{"formula": "Mo4InSe8", "sg": "F-43m", "xc": "DFT-PBEsol", "remark": "doubtful: the average over energy may be far from the value at the Fermi level itself, and can even change the other way", "DOS within ~0.4 eV of E_F [states/eV per atom]": 0.384, "spin polarization around the Fermi energy [%]": -20.60}
{"formula": "Hf3Al4C6", "sg": "No. 166", "xc": "DFT (r2SCAN)", "DOS within ~0.4 eV of E_F [states/eV per atom]": 0.126}
{"formula": "PdRu3Li3O8", "sg": "No. 166", "case": "constrained to the Li3Fe3PdO8 lattice", "xc": "DFT-PBEsol", "remark": "doubtful: two programs disagree under PBEsol", "DOS within ~0.4 eV of E_F [states/eV per atom]": 0.425}
{"formula": "Pd", "xc": "DFT-PBE", "remark": "doubtful", "DOS within ~0.4 eV of E_F [states/eV per atom]": 1.683}